Calculated properties

Compound; System; Functional; Remark; Result
surface reaction CH₃C(CH₂)CHC(CH₂)CH₂* + O* ⟶ CH₃C(CH)CHC(CH₂)CH₂* + OH* on the Ru(101̄5) slab; -; RPBE//rev-vdW-DF2; not checked against measurements; reaction energy at infinite separation of the adsorbed species 0.53 eV
HCl(a) → Cl(a) + H(a) dissociation step on the Mo(321) facet; -; RPBE//rev-vdW-DF2; not checked against measurements; reaction energy at infinite separation of the adsorbed species -2.79 eV
the reaction SiHOH* → OH* + SiH* on Mo/Si-terminated tetragonal MoSi2(110); -; optB88-vdW//rev-vdW-DF2; not checked against measurements; reaction energy at infinite separation of the adsorbed species 0.14 eV
reaction Al(N(CH3)2)(CH3)* → Al(N(CH3)2)* + CH3* on W(110); -; r²SCAN+rVV10//rev-vdW-DF2; this method puts whole depositions too far uphill; reaction energy at infinite separation of the adsorbed species -0.28 eV
methylated a-SiO₂ representing SiOCH, with surface densities of 2.8 nm⁻² for Si-CH₃ and 1.4 nm⁻² for OH; "reaction O-H* + Ru(C6H6)(chd) → O-Ru(C6H6)(chd·H)* (Ru(C6H6)(chd) = (benzene)(1,3-cyclohexadiene)ruthenium) at a full inhibitor layer of acetic acid (bound by AcOH + OH* → C2H3O2* + H2O; 0.7 per nm²), supercell area of 1.45 nm²"; HSE06-D3(BJ)//r²SCAN+rVV10; "not checked against measurements; one patch of a glass that a learned potential made; the slab may have a lower form"; reaction energy from the separated reactants to the adsorbed products 0.75 eV
decomposition of SiCl₂* to SiCl* + Cl* over silicon-terminated C54 TiSi₂(111) with additional preadsorbed silicon (17.6 atoms/nm²); A = 1.36 nm²; RPBE//rev-vdW-DF2; "not checked against measurements; the surface itself rearranges; the layer rearranges into a lower form than its reference; an adsorbed state may be short-lived; the layer has a lower arrangement that the search missed; the search may have missed a lower arrangement of the layer"; reaction energy at infinite separation of the adsorbed species 0.17 eV
reaction NiH(tmeda)Cl* + H* → Ni(tmeda)Cl* + H2* on Ni(111); tmeda: tetramethylethylenediamine; RPBE//rev-vdW-DF2; this method puts whole depositions too far uphill; reaction energy at infinite separation of the adsorbed species 0.72 eV